Computed values

Formula	Space group	Case	Method	Remark	Ballistic conductance normalised to width [G₀/nm]	Area-specific ballistic conductance G_bal/A [×10¹⁵ S/m²]	Ratio of ballistic conductance per cross-sectional area to that of the bulk	Ratio of electrical conductivity to that of the bulk for a common constant relaxation time	G_bal/G_bal,clean along the same crystal direction
platinum	Fm-3m	freestanding 1.13 nm (111) film, slab of 5 atomic layers, ordered F adlayer (7.5 atoms/nm²) on the top surface, 300 K, transport along [1-21]	r2SCAN on rescaled PBEsol geometries	not checked against measurements	22.2	1.51	0.733	0.500	0.849